DFT results

At the HSE level, Zr3Se4Te2 (space group P-3m1) shows a theoretical band gap of 0.0 eV.
At the DFT-LDA level, Ga2TeSe (space group R3m) shows an elastic constant C33 of 37.13 GPa, an elastic constant C44 of 13.46 GPa and a Poisson's ratio (Hill average) of 0.245.
At the r²SCAN level, CoPt2NiAl4 (space group Pm) shows a density of 9.690 g/cm³, a mean distance to the nearest neighbour of 2.447 Å, a lattice constant a of 5.147 Å, a lattice constant b of 3.934 Å, a lattice constant c of 5.507 Å and a β of the conventional cell of 108.9 °.
According to GGA-PBE, NaCrTeS4 (space group P2/m) (-3% uniaxial strain along [010]) has a magnetic moment of 0.4 μB per atom.
At the HSE06@PBE level, Cd1 Mg1 O6 Zn4 (space group Cm) shows a theoretical smallest direct gap of 2.342 eV.
According to SCAN, PbSnSeTe (space group P4/mmm) (+1.5% biaxial strain in the (001) plane) has a theoretical band gap of 0.0 eV.
According to GGA-PBE, ordered CdS$_{0.5}$Se$_{0.5}$ (space group P3m1) (+2.4% biaxial strain in the (10-10) plane) has a lattice constant c of 28.69 Å, a density of 4.881 g/cm³, a mean distance to the nearest neighbour of 2.622 Å, a shortest distance from Cd to its first shell of neighbours of 2.600 Å, a longest distance from Cd to its first shell of neighbours of 2.723 Å and a strain normal to the (10-10) plane of -2.453 %.
According to vdW-DF-cx, ordered Sn$_{0.75}$Si$_{0.25}$O$_{2}$ (space group R$\bar{3}$) (+3% uniaxial strain along [11-20]) has an energy relative to the unstrained cell of 8.265 meV/atom and a uniaxial stress, positive in tension of 8.226 GPa.
At the rev-vdW-DF2 level, Al2 B2 N3 P1 (space group Pmm2) shows a hole mass (harmonic mean over directions) of 1.048 m_e.
According to r²SCAN, ordered Si$_{0.5}$Sn$_{0.5}$ (space group P3m1) (+1.5% biaxial strain in the (0001) plane) has a density of states within about 0.2 eV of the Fermi level of 0.128 states/eV per atom.
According to DFT-LDA, B1 zinc(II) oxide (remark: doubtful) has an elastic constant C11 of 286.6 GPa, a Poisson's ratio (Hill average) of 0.338 and a longitudinal speed of sound in a polycrystal of 6.556 km/s. As measured, ZnO (P63mc) has a Poisson's ratio of 0.36 (polycrystal, 298 K). As measured, ZnO (zincite, P63mc) has a longitudinal speed of sound of 6.4 km/s.
According to GGA-PBEsol, Ag1 H4 Na3 O4 (space group Cm) has an electron effective mass of 0.41 electron masses.